DFT results

cubic AlSb (aluminium antimonide) [F$\bar{4}$3m], gallium on the aluminum sublattice at the Sb-core 30° Shockley partial dislocation, Burgers vector 1/6⟨112⟩, line along ⟨110⟩, glide plane (111), core structure: glide set, with its core atoms paired along the line, one defect per 17.5 Å of line / dielectric-dependent r2SCAN hybrid on r2SCAN geometries (remark: the same calculation in r2SCAN missed its lab check in Si) / E$_b$ to the dislocation (q = 0, E$_b$ > 0 attractive): 0.03 eV
GaAs [F-43m], interstitial O at the As core of the 90° Shockley partial, Burgers vector 1/6⟨112⟩, line along ⟨110⟩, glide plane (111), core structure: glide set, with the double-period reconstruction, one defect per 16.0 Å of line / HSE06 on r2SCAN geometries (remark: the same calculation in r2SCAN missed its lab check in Si) / E$_b$ to the dislocation (q = 0, E$_b$ > 0 attractive): 1.05 eV / E$_b$ to the dislocation (q = -2, E$_b$ > 0 attractive): 2.07 eV